Simulation summary

Within r2SCAN, on the structure from HSEsol, monoclinic LiGaGe2Te6 [Cc] is found to have a r2SCAN electronic dielectric constant ε_∞ of 8.99.

Within r2SCAN, on the structure from HSE06, monoclinic Sr4Cu2O7 [P21/c] is found to have a r2SCAN electronic dielectric constant ε_∞ of 5.92.

Na2OsO4 [P-62m] was studied in r2SCAN, on the structure from r2SCANh, where its r2SCAN electronic dielectric constant ε_∞ equals 4.59.

Within r2SCAN, on the structure from HSEsol, cubic AlSb is found to have a r2SCAN electronic dielectric constant ε_∞ of 10.07. Experiment gives it an electronic permittivity of 10 (300 K).

orthorhombic TiGeO4 [Cmmm] was studied in r2SCAN, on the structure from HSE06, where its r2SCAN electronic dielectric constant ε_∞ equals 5.34.

Within r2SCAN, on the structure from r2SCAN+rVV10, orthorhombic SnTe [Pnma] is found to have a r2SCAN electronic dielectric constant ε_∞ of 20.20. In experiments on SnTe (Fm-3m), the electronic permittivity is 45.

orthorhombic SnSb4O12 [Pbcn] was studied in r2SCAN, on the structure from r2SCAN, where its r2SCAN electronic dielectric constant ε_∞ equals 3.37.

Within r2SCAN, on the structure from r2SCANh, orthorhombic LiBiO3 [Pccn] is found to have a r2SCAN electronic dielectric constant ε_∞ of 5.40.